First-principles data

Compound; Case; Method; Result
erbium-doped ZrO2, monoclinic P21/c polymorph, 12.5% cation-site substitution, 3.12% of O sites vacant as compensation; σ = 0, single SQS configuration, Zr28Er4O62; r2SCAN+rVV10; "average Born effective charge of Er 3.91 e; average Born effective charge of Zr 5.23 e; average Born effective charge of O -2.61 e"
HfO2:Er (Pca2₁, 6.25% cation-site substitution, 1.56% of O sites vacant for charge balance); (001) film, in-plane biaxial strain 0%, a single quasi-random Hf30Er2O63 configuration; r2SCAN+rVV10; "average Born effective charge of Er 3.91 e; average Born effective charge of Hf 5.17 e; average Born effective charge of O -2.59 e"
monoclinic (P21/c) Hf0.5Zr0.5O2 with Er on 6.25% of the cation sites and compensating vacancies on 1.56% of the O sites; stress-free, one quasi-random Hf15Zr15Er2O63 cell; r2SCAN+rVV10; "average Born effective charge of Er 3.87 e; average Born effective charge of Hf 5.14 e; average Born effective charge of Zr 5.23 e; average Born effective charge of O -2.59 e"
erbium-doped Hf0.5Zr0.5O2, monoclinic P21/c polymorph, 6.25% cation-site substitution, 1.56% of O sites vacant as compensation; epitaxially strained to the (001) plane of the polar phase at 0% biaxial strain, in its own lowest-energy orientation, single Hf15Zr15Er2O63 SQS; r2SCAN+rVV10; "average Born effective charge of Er 3.87 e; average Born effective charge of Hf 5.14 e; average Born effective charge of Zr 5.22 e; average Born effective charge of O -2.59 e"